Calculated properties

Compound & Case & Theory & Remark & Result \\
\hline
the reaction MoO2(acac)2* → MoO(acac)2* + O* on Mo(321) precovered with 5.4 CO per nm² & 1.67 nm² cell, acac: acetylacetonate & harmonic transition-state theory on RPBE//rev-vdW-DF2 & the surface itself rearranges; the layer rearranges into a higher form than its reference, and a lower one may exist; may be too fast, as any rise to the separated fragments isn't counted & log10 of the forward rate constant in s⁻¹ (200 °C) 9.9; log10 of the forward rate constant in s⁻¹ (300 °C) 10.6; log10 of the forward rate constant in s⁻¹ (400 °C) 11.1; log10 of the reaction probability per collision from the gas (300 °C, if the layer doesn't block it) -1.3 \\
the reaction PH2* → PH* + H* on Al/Cu-terminated η2-CuAl(001) (axes b < c < a) & - & harmonic transition-state theory on rev-vdW-DF2 & this method missed its lab check on barriers & log10 of the forward rate constant in s⁻¹ (200 °C) 4.3; log10 of the forward rate constant in s⁻¹ (300 °C) 5.9; log10 of the forward rate constant in s⁻¹ (400 °C) 7.0; log10 of the backward rate constant in s⁻¹ (300 °C, per site at unit coverages) 5.0 \\
surface reaction SiH$_{4}$_ads → SiH$_{3}$_ads + H_ads on Ru(10$\bar{1}$5) with 5.9 × 10¹⁴ cm⁻² of preadsorbed Si & A = 1.35 nm² & harmonic transition-state theory on RPBE//rev-vdW-DF2 & it may split as it lands; no saddle was found on the path & log10 of the forward rate constant in s⁻¹ (200 °C) 12.6; log10 of the forward rate constant in s⁻¹ (300 °C) 12.7; log10 of the forward rate constant in s⁻¹ (400 °C) 12.8 \\
the reaction Ni(EtCp)2* → Ni(cyclo[C(CHCH3)CHCHCHCH])(EtCp)* + H* on Ni/Si-terminated NiSi(111) precovered with 3.9 CH3 per nm² & 1.54 nm² cell & harmonic transition-state theory on r²SCAN+rVV10//rev-vdW-DF2 & the same calculation in rev-vdW-DF2 missed its lab check on clean surfaces' barriers; may be too fast, as any rise to the separated fragments isn't counted & log10 of the forward rate constant in s⁻¹ (200 °C) 4.2; log10 of the forward rate constant in s⁻¹ (300 °C) 5.8; log10 of the forward rate constant in s⁻¹ (400 °C) 7.0 \\
Si$_{3}$H$_{8}$* dissociation to SiH$_{3}$SiHSiH$_{3}$* + H* on the (111) face of Si-terminated NiSi$_{2}$ carrying 7.8 CO per nm² & A = 1.15 nm² & harmonic transition-state theory on optB88-vdW//rev-vdW-DF2 & the same calculation in rev-vdW-DF2 missed its lab check on clean surfaces' barriers; the surface itself rearranges; the layer rearranges into a lower form than its reference; an adsorbed state may be short-lived; the layer has a lower arrangement that the search missed; counts from the reactant's rearranged layer; the top may be too high, as its layer is in a higher form than the reactant's; the layer is metastable & log10 of the forward rate constant in s⁻¹ (200 °C) 6.5; log10 of the forward rate constant in s⁻¹ (300 °C) 7.4; log10 of the forward rate constant in s⁻¹ (400 °C) 8.1 \\
SiCl$_{2}$N(CH$_{3}$)$_{2}$* dissociation into N(CH$_{3}$)$_{2}$* and SiCl$_{2}$* on the Co/Si-terminated CoSi$_{2}$(110) surface & - & harmonic transition-state theory on r²SCAN+rVV10//rev-vdW-DF2 & the same calculation in rev-vdW-DF2 missed its lab check on barriers & log10 of the forward rate constant in s⁻¹ (200 °C) 5.9; log10 of the forward rate constant in s⁻¹ (300 °C) 7.2; log10 of the forward rate constant in s⁻¹ (400 °C) 8.1; log10 of the backward rate constant in s⁻¹ (300 °C, per site at unit coverages) 5.7 \\
the reaction Hf(N(CH3)2)3(Cp)* + H* → Hf(N(CH3)2)2(Cp)* + HN(CH3)2* on Hf/N-terminated HfN(100) & - & harmonic transition-state theory on r²SCAN+rVV10//rev-vdW-DF2 & the same calculation in rev-vdW-DF2 missed its lab check on barriers; a lower path, on which other bonds change too, may exist; only an estimate, as no saddle converged & log10 of the forward rate constant in s⁻¹ (200 °C, per site at unit coverages) -19.1; log10 of the forward rate constant in s⁻¹ (300 °C, per site at unit coverages) -13.2; log10 of the forward rate constant in s⁻¹ (400 °C, per site at unit coverages) -9.0; log10 of the backward rate constant in s⁻¹ (300 °C, per site at unit coverages) -15.4 \\
loss of one H atom from adsorbed SiHI$_{2}$ to the surface, forming SiI$_{2}$* and H*, on Si-terminated Mo$_{5}$Si$_{3}$(110) & - & harmonic transition-state theory on optB88-vdW//rev-vdW-DF2 & the same calculation in rev-vdW-DF2 missed its lab check on barriers & log10 of the forward rate constant in s⁻¹ (200 °C) 6.7; log10 of the forward rate constant in s⁻¹ (300 °C) 7.9; log10 of the forward rate constant in s⁻¹ (400 °C) 8.7; log10 of the backward rate constant in s⁻¹ (300 °C, per site at unit coverages) 6.0 \\
*CH$_{3}$CHCH → *CH$_{3}$CCH + *H over Rh(100) & - & harmonic transition-state theory on RPBE//rev-vdW-DF2 & - & log10 of the forward rate constant in s⁻¹ (200 °C) 12.6; log10 of the forward rate constant in s⁻¹ (300 °C) 12.7; log10 of the forward rate constant in s⁻¹ (400 °C) 12.8; log10 of the backward rate constant in s⁻¹ (300 °C, per site at unit coverages) 5.7 \\
the reaction Ir(EtCp)(chd)* → Ir(cyclo[C(CHCH3)CHCHCHCH])(chd)* + H* on Ir(211) precovered with 7.7 NH per nm² & 1.82 nm² cell, chd: 1,3-cyclohexadiene & harmonic transition-state theory on rev-vdW-DF2 & this method missed its lab check on clean surfaces' barriers; an adsorbate's ring lies on the surface, and has nearly left its metal; may be too fast, as any rise to the separated fragments isn't counted & log10 of the forward rate constant in s⁻¹ (200 °C) 3.7; log10 of the forward rate constant in s⁻¹ (300 °C) 5.4; log10 of the forward rate constant in s⁻¹ (400 °C) 6.6 \\
the reaction Ti(Cp)* → Ti* + (Cp)* on Si/Ti-terminated Ti5Si3(0001) & - & harmonic transition-state theory on optB88-vdW//rev-vdW-DF2 & the same calculation in rev-vdW-DF2 missed its lab check on barriers & log10 of the forward rate constant in s⁻¹ (200 °C) -1.4; log10 of the forward rate constant in s⁻¹ (300 °C) 1.1; log10 of the forward rate constant in s⁻¹ (400 °C) 2.8 \\
the reaction Ni(dmap)2* → Ni(CH3N(CH3)CH2C(CH3)O)(dmap)* + H* on Ni(111) & dmap: 1-dimethylamino-2-propoxide & harmonic transition-state theory on optB88-vdW//rev-vdW-DF2 & the same calculation in rev-vdW-DF2 missed its lab check on barriers & log10 of the forward rate constant in s⁻¹ (200 °C) 6.6; log10 of the forward rate constant in s⁻¹ (300 °C) 8.0; log10 of the forward rate constant in s⁻¹ (400 °C) 9.0; log10 of the backward rate constant in s⁻¹ (300 °C, per site at unit coverages) 5.0; log10 of the reaction probability per collision from the gas (300 °C) 0.0 \\
the reaction NiCp(NO)* → Ni(Cp)* + NO* on Ni-terminated δ-Ni2Si(100) (axes b < a < c) & - & harmonic transition-state theory on RPBE//rev-vdW-DF2 & an adsorbate's ring lies on the surface, and has nearly left its metal & log10 of the forward rate constant in s⁻¹ (200 °C) 9.4; log10 of the forward rate constant in s⁻¹ (300 °C) 10.2; log10 of the forward rate constant in s⁻¹ (400 °C) 10.8 \\
AlI$_{3}$* dissociation to AlI$_{2}$* and I* on the Al/Rh-terminated RhAl(110) surface at a preadsorbed CH$_{2}$CHCH$_{2}$ coverage of 3.0 nm⁻² & A = 1.01 nm² & harmonic transition-state theory on r²SCAN+rVV10//rev-vdW-DF2 & the same calculation in rev-vdW-DF2 missed its lab check on clean surfaces' barriers; no saddle, and the path may rise further; may be too fast, as any rise to the separated fragments isn't counted & log10 of the forward rate constant in s⁻¹ (200 °C) 3.2; log10 of the forward rate constant in s⁻¹ (300 °C) 4.8; log10 of the forward rate constant in s⁻¹ (400 °C) 5.9; log10 of the reaction probability per collision from the gas (300 °C, if the layer doesn't block it) 0.0 \\
the reaction CH3CCHC(CH3)O* → CH3C(O)CHCCH2* + H* on Al/Ru-terminated RuAl(110) & - & harmonic transition-state theory on optB88-vdW//rev-vdW-DF2 & the same calculation in rev-vdW-DF2 missed its lab check on barriers & log10 of the forward rate constant in s⁻¹ (200 °C) 10.0; log10 of the forward rate constant in s⁻¹ (300 °C) 10.5; log10 of the forward rate constant in s⁻¹ (400 °C) 10.9; log10 of the backward rate constant in s⁻¹ (300 °C, per site at unit coverages) 7.5 \\
reaction Ni(iPr-amd)* → Ni* + iPr-amd* on Al-terminated NiAl(100) & iPr-amd: N,N'-diisopropylacetamidinate & harmonic transition-state theory on r²SCAN+rVV10//rev-vdW-DF2 & the same calculation in rev-vdW-DF2 missed its lab check on barriers; no saddle was found on the path & log10 of the forward rate constant in s⁻¹ (200 °C) 4.8; log10 of the forward rate constant in s⁻¹ (300 °C) 6.4; log10 of the forward rate constant in s⁻¹ (400 °C) 7.6; log10 of the backward rate constant in s⁻¹ (300 °C, per site at unit coverages) 4.5 \\
AlH(CH$_{3}$)$_{2}$Cl* dissociating to AlH(CH$_{3}$)Cl* + CH$_{3}$* on Al/Cu-terminated θ-CuAl$_{2}$ (101) & - & harmonic transition-state theory on rev-vdW-DF2 & this method missed its lab check on barriers; a bond is so stretched that an adsorbate may be little more than its pieces; the barrier may be far too high, as the path may not begin at the reactant's lowest pose & log10 of the forward rate constant in s⁻¹ (200 °C) 3.5; log10 of the forward rate constant in s⁻¹ (300 °C) 5.0; log10 of the forward rate constant in s⁻¹ (400 °C) 6.1 \\
loss of one H from SiH$_{2}$OC(CH$_{3}$)(CHC(CH$_{3}$)(O))* to form SiHOC(CH$_{3}$)(CHC(CH$_{3}$)(O))* and H* on cobalt (0001) & - & harmonic transition-state theory on optB88-vdW//rev-vdW-DF2 & the same calculation in rev-vdW-DF2 missed its lab check on barriers; the barrier may be far too high, as the path may not begin at the reactant's lowest pose & log10 of the forward rate constant in s⁻¹ (400 °C) 11.3 \\
reaction TiCpCl3* → Ti(cyclo[CCHCHCHCH])Cl3* + H* on Si-terminated C54-TiSi2(111) precovered with 13.9 H per nm² & A = 1.36 nm² & harmonic transition-state theory on RPBE//rev-vdW-DF2 & the surface itself rearranges; the layer rearranges into a higher form than its reference, and a lower one may exist; may include a further rebuilding of the surface; no saddle was found on the path; may be too fast, as any rise to the separated fragments isn't counted; the reactant is unbound in this method, so this means little & log10 of the forward rate constant in s⁻¹ (200 °C) -5.4; log10 of the forward rate constant in s⁻¹ (300 °C) -2.2; log10 of the forward rate constant in s⁻¹ (400 °C) 0.0 \\
Al(CH$_{3}$)$_{3}$Cl* → Al(CH$_{3}$)$_{3}$* + Cl* over the clean Al-terminated D023-ZrAl$_{3}$(110) surface & - & harmonic transition-state theory on rev-vdW-DF2 & this method missed its lab check on barriers & log10 of the forward rate constant in s⁻¹ (200 °C) 8.4; log10 of the forward rate constant in s⁻¹ (300 °C) 9.4; log10 of the forward rate constant in s⁻¹ (400 °C) 10.1; log10 of the backward rate constant in s⁻¹ (300 °C, per site at unit coverages) 4.4 \\
adsorbed SiClCH3 splitting into adsorbed CH3 and SiCl on tetragonal MoSi2(110) with Mo/Si termination & - & harmonic transition-state theory on RPBE//rev-vdW-DF2 & - & log10 of the forward rate constant in s⁻¹ (200 °C) 2.2; log10 of the forward rate constant in s⁻¹ (300 °C) 4.0; log10 of the forward rate constant in s⁻¹ (400 °C) 5.3; log10 of the backward rate constant in s⁻¹ (300 °C, per site at unit coverages) 8.9 \\
reaction AlH(CH3)2* → AlH(CH3)* + CH3* on Al-terminated γ-TiAl(110) precovered with 17.5 Al per nm² & A = 1.37 nm² & harmonic transition-state theory on RPBE//rev-vdW-DF2 & an adsorbed state may be short-lived; the barrier may be far too high, as the top wasn't joined to the reactant; no saddle, as the path falls straight to the products & log10 of the forward rate constant in s⁻¹ (200 °C) 6.7; log10 of the forward rate constant in s⁻¹ (300 °C) 7.7; log10 of the forward rate constant in s⁻¹ (400 °C) 8.4 \\
the reaction RuCl2(CO)3* → RuCl(CO)3* + Cl* on Ru/Si-terminated CsCl-type RuSi(110) precovered with 10.3 H per nm² & 0.97 nm² cell & harmonic transition-state theory on optB88-vdW//rev-vdW-DF2 & the same calculation in rev-vdW-DF2 missed its lab check on clean surfaces' barriers; may be too fast, as any rise to the separated fragments isn't counted & log10 of the forward rate constant in s⁻¹ (200 °C) 9.3; log10 of the forward rate constant in s⁻¹ (300 °C) 10.0; log10 of the forward rate constant in s⁻¹ (400 °C) 10.5; log10 of the reaction probability per collision from the gas (300 °C, if the layer doesn't block it) 0.0 \\
reaction Pt(CH3)2(cod)* + O* → Pt(cyclo[CH2CH2CHCHCH2CHCHCH])(CH3)2* + OH* on Pt(111) & cod: 1,5-cyclooctadiene & harmonic transition-state theory on RPBE//rev-vdW-DF2 & - & log10 of the forward rate constant in s⁻¹ (200 °C, per site at unit coverages) 3.8; log10 of the forward rate constant in s⁻¹ (300 °C, per site at unit coverages) 5.5; log10 of the forward rate constant in s⁻¹ (400 °C, per site at unit coverages) 6.8 \\